First-principles data

Calculations on the reaction Ru(dmbd)(CO)3 → Ru(dmbd)(CO)2* + CO (Ru(dmbd)(CO)3 = tricarbonyl(2,3-dimethylbutadiene)ruthenium) on hydroxylated monoclinic HfO2(-111), with 2.3 terminal OH and 2.3 bridging OH per nm² (1.31 nm² cell, gas at 10 Pa) with transition-state theory on rev-vdW-DF2//r2SCAN+rVV10 (remark: this method missed its lab check on sticking probabilities; with estimated vibrations) yield an E<sub>a</sub>(from adsorbed state, 250 °C) in the Arrhenius rate law of 1.50 eV, a log10 of the forward rate constant from the adsorbed state (s⁻¹) at 250 °C of -0.8, a base-10 logarithm of the reverse rate coefficient in s⁻¹ at 250 °C of 5.0 and a log10 of the reaction probability at 250 °C of -13.0.

Calculations on H2 adsorbed on amorphous SiO<sub>2</sub> with 4.1 OH/nm² after O-H* + Ru(cymene)(chd) → O-Ru(cymene)(chd·H)* (1.45 nm² periodic slab model) with r2SCAN+rVV10 (remark: not checked against measurements; one patch of a glass that a learned potential made; the precursor's own reaction is doubtful; the slab has a lower form) yield an adsorption energy of the intact molecule, negative when bound of -0.14 eV.

With rev-vdW-DF2//r2SCAN+rVV10, we obtain for the reaction Ru(acac)2(CO)2 → C12H13O6Ru* + H* (by C-H scission, with the H going to the surface's N; Ru(acac)2(CO)2 = bis(acetylacetonato)dicarbonylruthenium) at a full inhibitor layer of bis(dimethylamino)dimethylsilane (bound by SiMe2(NMe2)2 → SiC4H12N* + C2H6N*; 1.1 per nm²) on clean TiN (100) facet (1.78 nm² periodic slab model) (remark: not checked against measurements) a TS energy relative to separated reactants of 0.75 eV, a barrier height measured from the adsorbed state of 1.57 eV, a TS energy on the inhibited surface relative to that on the uninhibited surface, each at its best site of 2.28 eV and an adsorbed-product state energy with respect to the isolated reactants of 0.60 eV.